First-principles data

With r2SCAN+rVV10, we obtain for the reaction MoF6 → MoF5* + F* at a full inhibitor layer of trimethoxy(propyl)silane (bound by Si(nPr)(OMe)3 + H* → SiC5H13O2* + CH4O; 2.8 per nm²), less one molecule per cell, on a-SiO2 (4.1 OH/nm²) (1.45 nm² supercell) (remark: an unconfirmed saddle; one patch of a glass that a learned potential made; the slab has a lower form) a QTAIM charge of the reacting Si atom at the transition state of 3.35 e, a QTAIM charge of the reacting O atom at the transition state of -1.30 e, a QTAIM charge of the reacting Mo atom at the transition state of 3.18 e and a QTAIM charge of the reacting F atom at the transition state of -0.73 e. Calculations on an O atom (bonded to 1 In, 1 Ga and 1 Zn; 2.29 Å from the defect) at interstitial H (charge -1; as a hydroxyl; nearest metals Ga at 2.5 Å, Ga at 2.7 Å, In at 2.7 Å, Zn at 2.7 Å and Ga at 2.8 Å) in amorphous-phase InGaZnO4 with DFT-r2SCAN (remark: such values missed their lab check; a learned potential made the glass; it may ionize in a larger cell; metals trap two of the electrons, and in HSE06 such forms are almost never as stable as charge +1; includes a lasting rearrangement of the glass) yield a ¹⁷O NMR quadrupolar coupling parameter C_Q of 4.91 MHz and a ηQ of 0.65. Calculations on CH3C(C)CH adsorbed on CN-precovered Ru(0001) with 2.0 CN per nm² (surface cell area 1.02 nm²) with rev-vdW-DF2 yield an adsorbate net charge from Bader charge analysis of -0.72 e, a work function shift upon adsorption of -0.55 eV and a maximum harmonic vibrational wavenumber of the adsorbate of 3028 1/cm.